Simulation summary

[r²SCAN] Ni6Mg6Y [Immm]: free-carrier plasma frequency = 3.66 eV, Fermi velocity v_F (rms) = 3.98 ×10⁵ m/s, electrical resistivity times electron MFP = 15.9 ×10⁻¹⁶ Ω m², ħω_p,min = 2.96 eV, plasma frequency along the direction where it is highest = 4.71 eV, ρλ product along the best axis = 10.4 ×10⁻¹⁶ Ω m²
[r²SCAN] AuScGe [P63mc]: free-carrier plasma frequency = 1.20 eV, Fermi velocity v_F (rms) = 2.57 ×10⁵ m/s, electrical resistivity times electron MFP = 151 ×10⁻¹⁶ Ω m², ħω_p,min = 0.84 eV, plasma frequency along the direction where it is highest = 1.34 eV, ρλ product along the best axis = 146 ×10⁻¹⁶ Ω m²
[r²SCAN] AuPt6Rh [P4/mmm]: free-carrier plasma frequency = 6.21 eV, Fermi velocity v_F (rms) = 4.78 ×10⁵ m/s, electrical resistivity times electron MFP = 7.20 ×10⁻¹⁶ Ω m², ħω_p,min = 5.60 eV, plasma frequency along the direction where it is highest = 6.50 eV, ρλ product along the best axis = 6.58 ×10⁻¹⁶ Ω m²
[r²SCAN] Pb3Sr2 [P4/mbm]: free-carrier plasma frequency = 3.90 eV, Fermi velocity v_F (rms) = 6.39 ×10⁵ m/s, electrical resistivity times electron MFP = 22.1 ×10⁻¹⁶ Ω m², ħω_p,min = 3.58 eV, plasma frequency along the direction where it is highest = 4.05 eV, ρλ product along the best axis = 21.6 ×10⁻¹⁶ Ω m²
[r²SCAN] Fe3Ir4 [I4/mmm]: free-carrier plasma frequency = 5.31 eV, Fermi velocity v_F (rms) = 4.13 ×10⁵ m/s, electrical resistivity times electron MFP = 8.19 ×10⁻¹⁶ Ω m², ħω_p,min = 3.15 eV, plasma frequency along the direction where it is highest = 6.11 eV, ρλ product along the best axis = 6.31 ×10⁻¹⁶ Ω m²
[r²SCAN] YSr3B24 [Pmmm]: free-carrier plasma frequency = 2.92 eV, Fermi velocity v_F (rms) = 8.42 ×10⁵ m/s, electrical resistivity times electron MFP = 48.9 ×10⁻¹⁶ Ω m², ħω_p,min = 1.57 eV, plasma frequency along the direction where it is highest = 3.44 eV, ρλ product along the best axis = 35.2 ×10⁻¹⁶ Ω m²
[r²SCAN] ZrCoNi2 [P4/mmm]: free-carrier plasma frequency = 3.62 eV, Fermi velocity v_F (rms) = 3.32 ×10⁵ m/s, electrical resistivity times electron MFP = 18.0 ×10⁻¹⁶ Ω m², ħω_p,min = 3.49 eV, plasma frequency along the direction where it is highest = 3.86 eV, ρλ product along the best axis = 13.2 ×10⁻¹⁶ Ω m²
[r²SCAN] Y4Ru2Ag [R-3m]: free-carrier plasma frequency = 3.14 eV, Fermi velocity v_F (rms) = 4.02 ×10⁵ m/s, electrical resistivity times electron MFP = 20.9 ×10⁻¹⁶ Ω m², ħω_p,min = 2.89 eV, plasma frequency along the direction where it is highest = 3.26 eV, ρλ product along the best axis = 19.8 ×10⁻¹⁶ Ω m²
[r²SCAN] Sr2LaCu9 [R-3m]: free-carrier plasma frequency = 3.36 eV, Fermi velocity v_F (rms) = 3.68 ×10⁵ m/s, electrical resistivity times electron MFP = 18.0 ×10⁻¹⁶ Ω m², ħω_p,min = 3.21 eV, plasma frequency along the direction where it is highest = 3.64 eV, ρλ product along the best axis = 17.0 ×10⁻¹⁶ Ω m²
[r²SCAN] Zn2Mg3Sr [C2/m]: free-carrier plasma frequency = 4.80 eV, Fermi velocity v_F (rms) = 6.19 ×10⁵ m/s, electrical resistivity times electron MFP = 14.5 ×10⁻¹⁶ Ω m², ħω_p,min = 3.93 eV, plasma frequency along the direction where it is highest = 5.45 eV, ρλ product along the best axis = 11.8 ×10⁻¹⁶ Ω m²
[r²SCAN] PdNi2Ge2 [Immm]: free-carrier plasma frequency = 5.41 eV, Fermi velocity v_F (rms) = 6.01 ×10⁵ m/s, electrical resistivity times electron MFP = 11.3 ×10⁻¹⁶ Ω m², ħω_p,min = 4.45 eV, plasma frequency along the direction where it is highest = 6.64 eV, ρλ product along the best axis = 8.77 ×10⁻¹⁶ Ω m²
[r²SCAN] Ga2PdY [Cmcm]: free-carrier plasma frequency = 4.44 eV, Fermi velocity v_F (rms) = 6.13 ×10⁵ m/s, electrical resistivity times electron MFP = 15.9 ×10⁻¹⁶ Ω m², ħω_p,min = 4.31 eV, plasma frequency along the direction where it is highest = 4.62 eV, ρλ product along the best axis = 13.8 ×10⁻¹⁶ Ω m²